{"formula": "monoclinic Sr10Cu5WMo4O30", "sg": "C2/m", "xc": "r²SCAN+U", "ΔE_f [eV atom⁻¹]": -2.40}
{"formula": "Ti3CrRh2", "sg": "Cmmm", "xc": "r²SCAN", "real part of the dielectric function at 633 nm": -2.9, "Im(ε) at 633 nm": 38}
{"formula": "orthorhombic TaNb12Pd3", "sg": "Pmmm", "xc": "r²SCAN", "number of electrons in occupied 5d states per Ta atom": 3.9, "Ta 5d-band center vs. E_F (occupied states) [eV]": -1.90, "number of electrons in occupied 4d states per Nb atom": 4.2, "Nb 4d-band center vs. E_F (occupied states) [eV]": -2.01, "number of electrons in occupied 4d states per Pd atom": 9.0, "Pd 4d-band center vs. E_F (occupied states) [eV]": -3.95}
{"formula": "triclinic Y3CoAg", "sg": "P-1", "xc": "r²SCAN", "mean atomic volume [Å3/atom]": 24.9}
{"formula": "hexagonal ZrTiSnC", "sg": "P63mc", "xc": "r²SCAN", "optical absorption per unit volume of a small spherical particle in water between 400 and 700 nm [μm²/μm³]": 13, "optical absorption per unit volume of a small spherical particle in water between 700 and 1350 nm [μm²/μm³]": 6.7}
{"formula": "triclinic C14H22Cl4N4", "sg": "P-1", "xc": "r²SCAN+rVV10", "45 component of the elastic stiffness tensor in Voigt notation [GPa]": 0.0, "46 component of the elastic stiffness tensor in Voigt notation [GPa]": 4.1, "56 component of the elastic stiffness tensor in Voigt notation [GPa]": -1.3}
{"formula": "monoclinic Ba3U2O7", "sg": "C2", "xc": "r²SCAN+U shifted to the HSE06 gap", "refractive index at 589 nm nearly parallel to a*": 2.23, "n (λ = 589 nm, E at 8° to c)": 2.31, "real part of the refractive index for E ∥ b at 589 nm": 2.34}
{"formula": "RbAuSe2", "sg": "Cmcm", "xc": "r²SCAN with spin–orbit coupling", "E_g (r2SCAN+SOC) [eV]": 0.95}